DFT results

Cr5B6 (Cmmm); DFT-r2SCAN; magnetic moment 0.00 μB/atom
fcc Cu(111)/orthorhombic AlGaN2(010) [wurtzite (10-10)] junction, fit 4; r2SCAN+rVV10 (remark: this method failed a lab check: work of separation); work of separation 1.98 J/m²
tetragonal SnO2(101)/hexagonal MoS2(0001) junction; r2SCAN+rVV10; work of separation 0.435 J/m²; shortest distance across 2.85 Å; interface dipole 0.458 eV
B1 LiF(100)/cubic SrTiO3(100) junction; r2SCAN+rVV10; work of separation 1.30 J/m²; shortest distance across 2.11 Å; interface dipole -0.618 eV
PtSi on InGaAs2(001); r2SCAN with HSE06 band edges (remark: this method failed a lab check: a barrier's change between two contacts on one III–V crystal; this method failed a lab check: a barrier's change between two nitrides or other such compounds on Si or Ge); electron barrier 0.0468 eV; hole barrier 0.472 eV
TiCoB3 (Cmcm); DFT-r2SCAN; calculated band gap 0.00 eV
hexagonal PtSb(10-10)/B1 MgO(100) junction; r2SCAN+rVV10 (remark: this method failed a lab check: work of separation); work of separation 0.376 J/m²
B1 KI(110)/rhombohedral RhF3(10-14) junction; r2SCAN+rVV10; work of separation 1.56 J/m²; shortest distance across 2.43 Å; interface dipole -2.83 eV
rhombohedral CdCN2(01-12) on a tetragonal Zr3GeO8(001) substrate; r2SCAN+rVV10 with HSE06 band edges; valence offset (film less substrate) 2.13 eV; conduction offset (film less substrate) 0.00801 eV
rhombohedral PdCoO2(01-12) on a monoclinic Ga2O3(100) substrate; r2SCAN+rVV10 with HSE06 band edges (remark: this method failed a lab check: a barrier's change between two metals on one substrate); electron barrier 0.630 eV; hole barrier 3.54 eV [expt.: PdCoO2 on Ga2O3 (β): Schottky barrier for electrons = 1.8 eV (single crystal, (-201) face, approximate, polar interface)]
Ta5N8F (C2/m); DFT-r2SCAN; density 9.30 g/cm³; energy above competing phases 15 meV/atom; cohesive energy 7.09 eV/atom
tetragonal PdHg(101)/orthorhombic P2O5(100) junction; r2SCAN+rVV10; shortest distance across 2.49 Å; interface dipole 0.193 eV
D88 Ti5Si3(10-10)/orthorhombic Zn2SnO4(100) [spinel (110)] junction; r2SCAN+rVV10; shortest distance across 1.89 Å; interface dipole -0.371 eV
I-42d CuAlS2(101) on Fd-3m Si(110); r2SCAN+rVV10; work of separation 1.47 J/m²; shortest distance across 2.24 Å; interface dipole -0.156 eV
tetragonal Ni3P(110)/B1 MgO(100) junction; r2SCAN+rVV10 (remark: this method failed a lab check: work of separation); work of separation 1.07 J/m²
bilayer Mg3Si2O5(OH)4; r2SCAN+rVV10 (remark: this method failed a lab check: normal stiffness); normal stiffness 75.4 GPa/nm